Computed values

r2SCAN gives calcite-type FeBO3 (-1% [0001] uniaxial strain) a magnetization M of 0.00 Bohr magnetons per atom.
PBEsol predicts that RhMn3Ag2 (Amm2, no. 38) (remark: not the ground state) has a magnetization M of 2.02 Bohr magnetons per atom.